Q: What does r²SCAN+U give for monoclinic Na2CrSiO4(CO3) [P21/m, No. 11]?
A: The electron DOS effective mass is 10 m_e, the Nc at room temperature is 8e+20 cm^-3, the spacing of the two lowest conduction bands in the spin channel of the CBM is 0.00 eV, the exchange splitting between the conduction band minima of the two spin channels is 1.75 eV, the mh is 4.0 m_e and the valence-band density-of-states effective mass is 3.0 m_e.

Q: What does DFT (r2SCAN) give for rhombohedral Sc6IrO12 [R-3, No. 148]?
A: The electron DOS effective mass is 17 m_e, the Nc at room temperature is 1.8e+21 cm^-3, the spacing of the two lowest conduction bands in the spin channel of the CBM is 0.01 eV, the mh is 4.1 m_e, the valence-band density-of-states effective mass is 4.0 m_e and the effective density of states at the valence band edge at room temperature is 2e+20 cm^-3.

Q: What does r²SCAN+rVV10 give for orthorhombic MoO2Cl2·H2O [Pmn21, No. 31]?
A: The electron DOS effective mass is 12 m_e, the Nc at room temperature is 1e+21 cm^-3, the ΔE to next CB is 0.00 eV, the mh is 4.1 m_e, the valence-band density-of-states effective mass is 8.0 m_e and the effective density of states at the valence band edge at room temperature is 5.7e+20 cm^-3.

Task: estimate the r²SCAN+rVV10 result for monoclinic Rb3CePu2S6 [C2/m, No. 12].
Answer: electron DOS effective mass 8.1 m_e, Nc at room temperature 5.7e+20 cm^-3, spacing of the two lowest conduction bands in the spin channel of the CBM 0.00 eV, exchange splitting between the conduction band minima of the two spin channels 0.81 eV, valence-band density-of-states effective mass 16 m_e and effective density of states at the valence band edge at room temperature 1.7e+21 cm^-3

Task: estimate the r²SCAN+rVV10 result for monoclinic Tl2Sc2TeS6 [C2/m, No. 12].
Answer: electron DOS effective mass 0.79 m_e, Nc at room temperature 1.8e+19 cm^-3, ΔE to next CB 0.58 eV, mh 0.83 m_e, valence-band density-of-states effective mass 2.1 m_e and effective density of states at the valence band edge at room temperature 7.4e+19 cm^-3

Q: What does DFT (r2SCAN) give for orthorhombic Ba2Pb [Pnma, No. 62]?
A: The electron DOS effective mass is 0.35 m_e, the Nc at room temperature is 5.2e+18 cm^-3, the ΔE to next CB is 0.30 eV, the mh is 0.36 m_e, the valence-band density-of-states effective mass is 0.55 m_e and the effective density of states at the valence band edge at room temperature is 1e+19 cm^-3.

Q: What does r²SCAN+rVV10 give for triclinic C14H9ClF2O2S [P-1, No. 2]?
A: The electron DOS effective mass is 7.8 m_e, the Nc at room temperature is 5.5e+20 cm^-3, the ΔE to next CB is 0.01 eV, the mh is 41 m_e, the valence-band density-of-states effective mass is 15 m_e and the effective density of states at the valence band edge at room temperature is 1.4e+21 cm^-3.

Q: What does DFT (r2SCAN) give for rhombohedral ThFeH6 [R-3m, No. 166]?
A: The electron DOS effective mass is 3.9 m_e, the Nc at room temperature is 1.9e+20 cm^-3, the ΔE to next CB is 0.90 eV, the mh is 5.1 m_e, the valence-band density-of-states effective mass is 18 m_e and the effective density of states at the valence band edge at room temperature is 1.9e+21 cm^-3.

Q: What does DFT (r2SCAN) give for monoclinic Cs4Be3O5 [C2/c, No. 15]?
A: The electron DOS effective mass is 0.44 m_e, the Nc at room temperature is 7.4e+18 cm^-3, the ΔE to next CB is 0.18 eV, the mh is 7.6 m_e, the valence-band density-of-states effective mass is 11 m_e and the effective density of states at the valence band edge at room temperature is 9.1e+20 cm^-3.

Task: estimate the DFT (r2SCAN) result for monoclinic Ca2CeHfAs4 [P2/m, No. 10].
Answer: electron DOS effective mass 1.1 m_e, Nc at room temperature 2.8e+19 cm^-3, ΔE to next CB 0.00 eV, mh 0.68 m_e, valence-band density-of-states effective mass 0.96 m_e and effective density of states at the valence band edge at room temperature 2.4e+19 cm^-3

Q: What does r²SCAN+rVV10 give for tetragonal Cs2SrPa2S7 [I4/mmm, No. 139]?
A: The electron DOS effective mass is 4.6 m_e, the Nc at room temperature is 2.5e+20 cm^-3, the ΔE to next CB is 0.00 eV, the mh is 1.3 m_e, the valence-band density-of-states effective mass is 4.2 m_e and the effective density of states at the valence band edge at room temperature is 2.1e+20 cm^-3.

Task: estimate the DFT (r2SCAN) result for tetragonal MgHfN2 [I41/amd, No. 141].
Answer: electron DOS effective mass 0.38 m_e, Nc at room temperature 5.8e+18 cm^-3, ΔE to next CB 2.04 eV, mh 0.64 m_e, valence-band density-of-states effective mass 1.4 m_e and effective density of states at the valence band edge at room temperature 4e+19 cm^-3

Q: What does DFT (r2SCAN) give for tetragonal BaPr2CoS5 [I4/mcm, No. 140]?
A: The electron DOS effective mass is 2.0 m_e, the Nc at room temperature is 7.2e+19 cm^-3, the spacing of the two lowest conduction bands in the spin channel of the CBM is 0.40 eV, the mh is 1.8 m_e, the valence-band density-of-states effective mass is 3.6 m_e and the effective density of states at the valence band edge at room temperature is 1.7e+20 cm^-3.

Q: What does r²SCAN+rVV10 give for monoclinic Ru(NH3)4(HSO3)2 [P21/c, No. 14]?
A: The electron DOS effective mass is 0.60 m_e, the Nc at room temperature is 1.2e+19 cm^-3, the ΔE to next CB is 0.57 eV, the valence-band density-of-states effective mass is 34 m_e, the effective density of states at the valence band edge at room temperature is 4.9e+21 cm^-3 and the energy separation between the two highest valence bands is 0.00 eV.

Q: What does r²SCAN+rVV10 give for monoclinic Rb2TaCl4F2 [C2/m, No. 12]?
A: The electron DOS effective mass is 8.9 m_e, the Nc at room temperature is 6.6e+20 cm^-3, the spacing of the two lowest conduction bands in the spin channel of the CBM is 0.00 eV, the valence-band density-of-states effective mass is 17 m_e, the effective density of states at the valence band edge at room temperature is 1.8e+21 cm^-3 and the energy offset ΔE to the next same-spin valence band is 2.99 eV.

Q: What does DFT (r2SCAN) give for orthorhombic InPO4 [C2221, No. 20]?
A: The electron DOS effective mass is 0.50 m_e, the Nc at room temperature is 8.8e+18 cm^-3, the ΔE to next CB is 1.90 eV, the mh is 6.0 m_e, the valence-band density-of-states effective mass is 8.5 m_e and the effective density of states at the valence band edge at room temperature is 6.2e+20 cm^-3.

Q: What does r²SCAN+U give for trigonal HgZnCoF6 [P-31c, No. 163]?
A: The electron DOS effective mass is 0.48 m_e, the Nc at room temperature is 8.4e+18 cm^-3, the spacing of the two lowest conduction bands in the spin channel of the CBM is 1.33 eV, the mh is 20 m_e, the valence-band density-of-states effective mass is 12 m_e and the effective density of states at the valence band edge at room temperature is 1e+21 cm^-3.

Q: What does DFT (r2SCAN) give for Ag3RuF6 [P21/c]?
A: The electron DOS effective mass is 0.41 m_e, the Nc at room temperature is 6.7e+18 cm^-3, the spacing of the two lowest conduction bands in the spin channel of the CBM is 0.40 eV, the exchange splitting between the conduction band minima of the two spin channels is 0.03 eV, the mh is 26 m_e and the valence-band density-of-states effective mass is 14 m_e.

Task: estimate the r²SCAN+rVV10 result for CuHgMnSnSe4 [I-4].
Answer: electron DOS effective mass 2.2 m_e, Nc at room temperature 8.4e+19 cm^-3, spacing of the two lowest conduction bands in the spin channel of the CBM 0.77 eV, mh 0.57 m_e, valence-band density-of-states effective mass 2.0 m_e and effective density of states at the valence band edge at room temperature 6.9e+19 cm^-3

Task: estimate the r²SCAN+rVV10 result for monoclinic C13H15Cl2NO [P21, No. 4].
Answer: electron DOS effective mass 8.6 m_e, Nc at room temperature 6.3e+20 cm^-3, ΔE to next CB 0.00 eV, mh 3.7 m_e, valence-band density-of-states effective mass 8.6 m_e and effective density of states at the valence band edge at room temperature 6.3e+20 cm^-3

Q: What does DFT (r2SCAN) give for tetragonal K2(O2)Cl [I4/mmm, No. 139]?
A: The electron DOS effective mass is 6.0 m_e, the Nc at room temperature is 3.7e+20 cm^-3, the spacing of the two lowest conduction bands in the spin channel of the CBM is 3.96 eV, the valence-band density-of-states effective mass is 26 m_e, the effective density of states at the valence band edge at room temperature is 3.3e+21 cm^-3 and the energy offset ΔE to the next same-spin valence band is 0.44 eV.

Q: What does r²SCAN+rVV10 give for monoclinic PaS4I [P21/m, No. 11]?
A: The electron DOS effective mass is 9.7 m_e, the Nc at room temperature is 7.6e+20 cm^-3, the ΔE to next CB is 0.00 eV, the mh is 1.5 m_e, the valence-band density-of-states effective mass is 2.7 m_e and the effective density of states at the valence band edge at room temperature is 1.1e+20 cm^-3.

Task: estimate the DFT (r2SCAN) result for orthorhombic NdC6N9 [Cmcm, No. 63].
Answer: electron DOS effective mass 2.0 m_e, Nc at room temperature 7.1e+19 cm^-3, ΔE to next CB 0.45 eV, mh 8.8 m_e, valence-band density-of-states effective mass 9.8 m_e and effective density of states at the valence band edge at room temperature 7.7e+20 cm^-3

Q: What does DFT (r2SCAN) give for orthorhombic BaEr2ZnO5 [Pnma, No. 62]?
A: The electron DOS effective mass is 0.84 m_e, the Nc at room temperature is 1.9e+19 cm^-3, the ΔE to next CB is 0.02 eV, the mh is 1.1 m_e, the valence-band density-of-states effective mass is 1.8 m_e and the effective density of states at the valence band edge at room temperature is 6e+19 cm^-3.

Task: estimate the r²SCAN+U result for cubic K2NaMoF6 [Fm-3m, No. 225].
Answer: electron DOS effective mass 0.35 m_e, Nc at room temperature 5.2e+18 cm^-3, spacing of the two lowest conduction bands in the spin channel of the CBM 1.24 eV, exchange splitting between the conduction band minima of the two spin channels 0.24 eV, mh 10 m_e and valence-band density-of-states effective mass 18 m_e

Q: What does DFT (r2SCAN) give for triclinic Rb2Mg(H2P2O7)2·2H2O [P-1, No. 2]?
A: The electron DOS effective mass is 0.51 m_e, the Nc at room temperature is 9.3e+18 cm^-3, the ΔE to next CB is 2.10 eV, the mh is 46 m_e, the valence-band density-of-states effective mass is 21 m_e and the effective density of states at the valence band edge at room temperature is 2.4e+21 cm^-3.

Task: estimate the r²SCAN+rVV10 result for monoclinic Ga2AlAsSe3 [Cm, No. 8].
Answer: electron DOS effective mass 0.15 m_e, Nc at room temperature 1.5e+18 cm^-3, ΔE to next CB 1.07 eV, mh 0.79 m_e, valence-band density-of-states effective mass 2.4 m_e and effective density of states at the valence band edge at room temperature 9.4e+19 cm^-3

Task: estimate the r²SCAN+rVV10 result for triclinic C12H15F3N4O2Sn [P-1, No. 2].
Answer: electron DOS effective mass 7.9 m_e, Nc at room temperature 5.6e+20 cm^-3, ΔE to next CB 0.08 eV, mh 10 m_e, valence-band density-of-states effective mass 6.9 m_e and effective density of states at the valence band edge at room temperature 4.6e+20 cm^-3

Task: estimate the DFT (r2SCAN) result for orthorhombic NbSbO4 [Pnna, No. 52].
Answer: electron DOS effective mass 2.9 m_e, Nc at room temperature 1.3e+20 cm^-3, ΔE to next CB 0.00 eV, mh 3.0 m_e, valence-band density-of-states effective mass 4.8 m_e and effective density of states at the valence band edge at room temperature 2.7e+20 cm^-3

Q: What does DFT (r2SCAN) give for RbBS3 [P21/c]?
A: The electron DOS effective mass is 3.6 m_e, the Nc at room temperature is 1.7e+20 cm^-3, the ΔE to next CB is 0.00 eV, the mh is 2.0 m_e, the valence-band density-of-states effective mass is 2.8 m_e and the effective density of states at the valence band edge at room temperature is 1.2e+20 cm^-3.

Q: What does r²SCAN+U give for triclinic Sr2CrPuO6 [P-1, No. 2]?
A: The electron DOS effective mass is 12 m_e, the Nc at room temperature is 1e+21 cm^-3, the spacing of the two lowest conduction bands in the spin channel of the CBM is 0.30 eV, the mh is 7.8 m_e, the valence-band density-of-states effective mass is 10 m_e and the effective density of states at the valence band edge at room temperature is 7.9e+20 cm^-3.

Task: estimate the DFT (r2SCAN) result for CsGdO2 [R-3m].
Answer: electron DOS effective mass 1.2 m_e, Nc at room temperature 3.3e+19 cm^-3, spacing of the two lowest conduction bands in the spin channel of the CBM 0.29 eV, mh 6.5 m_e, valence-band density-of-states effective mass 8.4 m_e and effective density of states at the valence band edge at room temperature 6.1e+20 cm^-3